Compound  System  Functional  Lowest Wiberg bond order from Ce to the ligand's carboxyl O  Highest Wiberg bond order from Ce to the ligand's carboxyl O  Lowest Wiberg bond order from Ce to the ligand's amine N  Highest Wiberg bond order from Ce to the ligand's amine N  Wiberg bond order from Ce to hydroxide
[Ce(C10H12N2O8)(OH)]2- in aqueous media  roughly pentagonal bipyramidal, doublet, ligand bound by 2 amine N and 4 carboxyl O; ligand, in any protonation state: ethylenediaminetetraacetate  ωB97M-V/SMD//B3LYP-D4 with no outer waters  0.38  0.40  0.22  0.23  0.77